First-principles data

Al on Ga's site with added H near the interface of amorphous Al2O3 on β-Ga2O3(-201), depth 2.3 Å in β-Ga2O3 (from interface 1) / HSE06 hybrid DFT (remark: one site in one model; shallow levels aren't counted; its depth differs with its charge) / stable charge across the gap of β-Ga2O3: 1 e